zinc-blende SiGe, (110) facet, H-terminated 15.7 Å slab | PET-OMAD-S (machine-learned potential) | excess energy per unit surface area vs. the bulk and free H2 molecules: 0.231 J/m2